Simulation summary

GaInO3 (space group Cm) (-3% uniaxial strain parallel to [010]) was studied in PBE+D3, where its average electron effective mass equals 0.16 m_e.

BGa2N4Sc (space group P3m1) (at the lattice parameters of Ga2AlBN4) was studied in rev-vdW-DF2, where its average electron effective mass equals 0.58 m_e.

orthorhombic Ag2O4S (space group Fddd) was studied in DFT-r2SCAN, where its average electron effective mass equals 0.47 m_e.

Within PBE+D3(BJ), GaS (space group P63mc) (strained +2.25% in shear between [1-100] and [11-20]) is found to have an average electron effective mass of 0.47 m_e.

Within DFT-PBEsol, T-O4TaY is found to have an average electron effective mass of 1.78 m_e.

ordered Cd0.5Zn0.5S (space group P-4m2) was studied in DFT-PBE, where its average electron effective mass equals 0.14 m_e.

Within DFT-PBE, Pb5STe4 (space group R3m) is found to have an average electron effective mass of 0.42 m_e.

LiRuN (space group P63mc) was studied in DFT-PBE (remark: doubtful: the gap is so narrow that the bands may be inverted), where its average electron effective mass equals 1.67 m_e.

ordered ZnS0.5Se0.5 (space group P3m1) (-3.6% (0001) biaxial strain, out-of-plane dimension fixed) was studied in DFT-r2SCAN, where its average electron effective mass equals 0.17 m_e.

BaCaLuAsO6 (space group P42/mmc) (+2% biaxial strain in the (001) plane, other dimensions held) was studied in DFT-PBE, where its average electron effective mass equals 0.36 m_e.

Within PBE+D3(BJ), ordered InSe0.5S0.5 (space group P-6m2) (-0.5% uniaxial strain parallel to [11-20]) (remark: doubtful: the differences between the cells may be largely numerical noise or rounding) is found to have an average electron effective mass of 0.10 m_e.

Within DFT-PBE, PbCdTe2 (space group Cm) is found to have an average electron effective mass of 0.78 m_e.